Simulation summary

HoNi4In (space group P63mc), (10-10) surface | r²SCAN (remark: on (10−10), N next to Ho and In, H to Ho and Ni) | NH3 dissociated-state energy with the fragments next to each other (r2SCAN meta-GGA) -1.48 eV
SbB3O6 (space group Cmc21, orthorhombic) | r²SCAN | crystallographic density D_x 3.21 g/cm^3 | ΔE vs. competing phases 42 meV atom⁻¹ | cohesive energy (E_coh) 6.06 eV atom⁻¹
FeTi16V7O40 (space group P-1, triclinic) | r2SCAN+U | atomic volume 11 A^3/atom
Tl2CaTe2 (space group R-3m) | rev-vdW-DF2 | crystallographic density D_x 6.73 g/cm^3 | ΔE vs. competing phases 36 meV atom⁻¹
CaIr2 (space group P63/mmc, hexagonal) | r²SCAN | net spin moment 0.0 Bohr magnetons per atom
Sc2Al2Si3 (space group R-3m) | r²SCAN | crystallographic density D_x 2.83 g/cm^3 | ΔE vs. competing phases 126 meV atom⁻¹ | cohesive energy (E_coh) 4.58 eV atom⁻¹ | density of states at the Fermi level 0.20 per eV per atom
Ac2GaAlO6 (space group P21/m, monoclinic) | r²SCAN | formation energy -3.1 eV atom⁻¹
CuReO4 (space group P3121) | r²SCAN | atomic volume 17 A^3/atom
Ag2CdGeTeSe3 (space group Cm, monoclinic), (221) surface | r2SCAN+rVV10 | surface energy 0.4 J/m^2
Cs3BS3 (space group R-3c, rhombohedral) | G0W0@r2SCAN | computed G0W0 band gap 4.14 eV
Li3SrCaPN4 (space group P21) | r²SCAN | bulk modulus 75 GPa
ordered W0.875Mo0.125Se2 (space group P-6m2, hexagonal) | r2SCAN+rVV10 | shear modulus μ 38 GPa | Young's modulus E 91 GPa
As2Te (space group P-3m1, trigonal) | r2SCAN+rVV10 | shear modulus μ 27 GPa | Young's modulus E 67 GPa
Fe3O3(AsO4) (space group R3m, rhombohedral) | HSE | computed bandgap 3.9 eV
Hg3Ga2S6 (space group P21) | r²SCAN | atomic volume 24 A^3/atom
NaNiP2 (space group C2/c, monoclinic) | r²SCAN | formation energy -0.4 eV atom⁻¹
YBiO3 (space group R-3) | r²SCAN | bulk modulus 38 GPa
HgAl2SiO6 (space group P21/c) | r²SCAN | crystallographic density D_x 5.80 g/cm^3 | ΔE vs. competing phases 52 meV atom⁻¹ | cohesive energy (E_coh) 5.53 eV atom⁻¹
KRh14Te2 (space group P4/mmm) | r2SCAN+rVV10 | weighted surface energy of the Wulff shape 0.91 J/m^2 | relative area of the most exposed facet family in the Wulff construction 68 % | equilibrium crystal shape (ECS) flatness 4.26 | elongation of the crystal's equilibrium form 1 | equilibrium morphology sphericity 0.66 | 5 nm particle formation energy 0.049 eV atom⁻¹
β-ZnB4O7 | r²SCAN | bulk modulus 237 GPa
Y2RhPt5 (space group P-3m1) | r²SCAN | crystallographic density D_x 15.31 g/cm^3 | ΔE vs. competing phases 22 meV atom⁻¹ | cohesive energy (E_coh) 6.23 eV atom⁻¹ | density of states at the Fermi level 0.76 per eV per atom
LiGaAlO2N (space group Cmc21, orthorhombic) | HSE | computed minimum direct band gap 4.36 eV | computed SOC-corrected band gap 4.36 eV | crystallographic density D_x 3.93 g/cm^3 | ΔE vs. competing phases 65 meV atom⁻¹
YOCl (space group Pmmn, orthorhombic) | HSE | computed bandgap 6.6 eV
Y2Sn3Te6 (space group C2/m, monoclinic) | r2SCAN+rVV10 | crystallographic density D_x 5.78 g/cm^3 | ΔE vs. competing phases 46 meV atom⁻¹ | cohesive energy (E_coh) 3.95 eV atom⁻¹